| Compound | System | Theory | Remark | Result |
|---|---|---|---|---|
| Cl-covered NiAl(110) (1.1 Cl/nm² on the terrace) | etch step *AlCl + *Cl → AlCl2(g) (the Al is an adatom, and takes Cl from the terrace), 0.92 nm² cell | r2SCAN+rVV10 | - | r(Al-Cl) at the TS, bond formed 2.92 Å; interatomic Al-Cl distance in the activated complex (bond cleaved by the reaction) 3.26 Å; Ni-Cl distance at the transition state, a bond that the reaction breaks, shorter of two 2.58 Å; Ni–Cl distance at the saddle point, longer of two bonds broken by the reaction 4.48 Å; lower bound for the TS imaginary mode (magnitude) 97 1/cm |
| bare AlN(10-10) | etch step *AlCl2 + Cl2(g) → *AlCl2-Cl + Cl (on 1 Al and 1 N) (Cl2 splitting its Cl-Cl bond; once the site has reacted with 2 Cl2), 0.93 nm² cell | r2SCAN+rVV10 | the saddle covers only a later part of the step | r(Al-Cl) at the TS, bond formed 2.69 Å; Cl···Cl separation in the transition state, a bond that is broken 4.53 Å; lower bound for the TS imaginary mode (magnitude) 32 1/cm |
| Al(111) with 0.9 Cl/nm² on the terrace | etch step *Al + *Cl → AlCl(g) (the Al is an adatom, and takes Cl from the terrace), 1.10 nm² cell | r2SCAN+rVV10 | the saddle may be that of another motion | r(Al-Cl) at the TS, bond formed 3.65 Å; lower bound for the TS imaginary mode (magnitude) 43 1/cm |